{"compound": "La5Ni2Al", "space_group": "Fmmm", "system": "Cu substituting for Ni, 1 in 8", "method": "DFT-r2SCAN", "average DOS within approximately ±0.4 eV of the Fermi level [states/eV per atom]": 1.051}
{"compound": "Rh5Ti", "space_group": "Cmmm", "method": "BLYP", "remark": "doubtful: it includes the strain energy of another functional's geometry", "formation energy per atom [eV atom⁻¹]": -0.36}
{"compound": "NiRu4", "space_group": "Immm", "method": "SOGGA", "remark": "doubtful: it includes the strain energy of another functional's geometry", "formation energy per atom [eV atom⁻¹]": 0.12}
{"compound": "ScInAl2N4", "space_group": "P3m1", "system": "O substituting for N (site 1 of 8), 1 in 32", "method": "DFT-PBEsol", "remark": "doubtful", "substitution energy E_sub [eV]": -2.18}
{"compound": "As2Cu2Hf", "space_group": "P-3m1", "system": "S replacing As (S(As)), 1/18 substitution", "method": "DFT-HSE06", "substitution energy E_sub [eV]": -0.12}
{"compound": "(11-20) ordered Hf0.5Zr0.25Ti0.25N surface", "space_group": "R-3m", "system": "film thickness 6.3 Å", "method": "r2SCAN+rVV10", "work function φ [eV]": 3.31}
{"compound": "(010) BaCo2Ga5 surface", "space_group": "Immm", "system": "film thickness 13.7 Å", "method": "N12", "remark": "doubtful: it includes the strain energy of another functional's geometry", "surface energy γ [J/m²]": 1.15}
{"compound": "(100) Al3As2P surface", "space_group": "I-4m2", "system": "film thickness 7.9 Å", "method": "HSE12", "E_vac − E_VBM [eV]": 6.15}
{"compound": "(11-20) Co5Pd3 surface", "space_group": "R3m", "system": "film thickness 6.5 Å", "method": "r2SCAN+rVV10", "remark": "doubtful: it includes the strain energy of another functional's geometry", "surface energy γ [J/m²]": 2.19}
{"compound": "NiSi8Ti4Zr3", "space_group": "Pm", "system": "neutral Si vacancy (V(Si)) (site 1 of 8), supercell size: 32 atoms", "method": "r2SCAN+rVV10", "average DOS within approximately ±0.4 eV of the Fermi level [states/eV per atom]": 0.570}
{"compound": "Ga2N2TaTi3", "space_group": "P3m1", "system": "W replacing Ti (W(Ti)) (site 2 of 3), 1/12 substitution", "method": "DFT-HSE06", "substitution energy E_sub [eV]": 2.44}
{"compound": "Al5GaP3Sb3", "space_group": "Pmm2", "system": "neutral P-on-Al antisite (P(Al)) (next to 4 P), supercell size: 24 atoms", "method": "rev-vdW-DF2", "calculated E_LUMO − E_HOMO [eV]": 0.000}
{"compound": "Mg4Rh5Sc", "space_group": "P4/mmm", "method": "SevenNet-0 (machine-learned potential)", "minimum optical phonon frequency ω_min at the Γ point (imaginary modes negative) [cm^-1]": 58.94}
{"compound": "(110) Pd8Rh surface", "space_group": "I4/mmm", "system": "film thickness 11.6 Å", "method": "DFT-HSE06", "average DOS within approximately ±0.2 eV of the Fermi level [states/eV per atom]": 1.028}
{"compound": "Ga2SrZn", "space_group": "Cmcm", "method": "DFT-PBEsol", "average DOS within approximately ±0.2 eV of the Fermi level [states/eV per atom]": 0.366, "isotropic shear modulus μ (Hill approximation) [GPa]": 27.18, "Hill-averaged Young's modulus [GPa]": 69.36, "isotropic Poisson ratio (VRH)": 0.276, "polycrystalline longitudinal elastic wave velocity v_l [km s⁻¹]": 3.856, "transverse elastic wave velocity in the polycrystal [km s⁻¹]": 2.146}
{"compound": "TlCdSb", "system": "(010) film, about 10 Å thick, with Na for the outermost Tl", "method": "DFT-PBEsol", "EA [eV]": 3.42}